Simulation summary

A surface Ir atom (bonded to 9 Ir, and to C of the adsorbate; 0.1 Å above the adsorbate-free surface's top heavy atom; one of 2 alike) beside reacted InMe3 (split into CH3In (on Ir) and 2 × CH3 (on Ir)) on pristine iridium (111) substrate (coverage 0.98 per nm²) was studied in r2SCAN+rVV10 (remark: other products may be lower), where its shortest Ir-Ir bond distance equals 2.71 Å, its largest bonded Ir–Ir distance equals 2.78 Å and its distance from surface Ir to the bonded C atom of the adsorbate equals 2.12 Å.